DFT results

crystal	case	functional	remark	C_Q(⁷¹Ga) [MHz]	electric field gradient asymmetry parameter
amorphous InGaZnO4 of low density (5.53 g/cm³)	Ga atom (bonded to 4 O; 3.87 Å from the defect) at interstitial H (charge -1; as H on metal; nearest metals Ga at 1.6 Å, In at 2.5 Å, In at 2.5 Å, Zn at 2.6 Å and Ga at 2.6 Å)	r²SCAN	such values missed their lab check; a learned potential made the glass; usually not the lowest form at this charge	20.2	0.73